Computed values

When BiGaIn (I4mm, #107) is calculated with r2SCAN+rVV10, the absorption cross section per particle volume (C_abs/V) for a small sphere immersed in water, 400 to 700 nm is 4.7 μm²/μm³ and the absorption cross section per particle volume (C_abs/V) for a small sphere immersed in water, 700 to 1350 nm is 1.7 μm²/μm³.
We ran r2SCAN on Au₂Sr (Imma, #74) and found that its K_0 is 58 GPa.